Simulation summary

We ran LDA on CuNi2Mn [No. 65] (remark: not the ground state) and found that its mean atomic volume is 10 Å³/atom. When AlGa2InP4 [No. 8] (under +3% shear between [010] and [001]) is calculated with PBEsol, the nearest-neighbor distance averaged over all atoms is 2.373 angstrom, the shortest bond length from Al to its first coordination sphere is 2.340 angstrom and the longest Al bond length in the first coordination shell is 2.411 angstrom.